1. PdCo₄Fe (space group P2/m, monoclinic): LDA (remark: doubtful: it includes the strain energy of another functional's geometry) formation energy 0.12 eV per atom
2. BaAu2Te2 (space group P-3m1): r2SCAN+D4 (remark: doubtful: it includes the strain energy of another functional's geometry) formation energy -0.80 eV per atom
3. InTiZr₄ (space group P4/mmm, tetragonal): r2SCAN+SOC formation energy -0.10 eV per atom
4. Ti₅ZrN₆ (space group P3̄m1, trigonal): PET-OMAD-S (machine-learned potential) formation energy -1.94 eV per atom
5. BiCoS (space group Pmn2₁, orthorhombic): LDA (remark: doubtful: it includes the strain energy of another functional's geometry) formation energy -0.35 eV per atom
6. Al₂GeS (space group I4̄2d, tetragonal): LDA formation energy -0.49 eV per atom
7. GaPtZr (space group P6₃/mmc, hexagonal): PBEsol formation energy -0.96 eV per atom
8. Mg₄CaSrP₂As₂ (space group Cm, monoclinic): PBEsol formation energy -0.96 eV per atom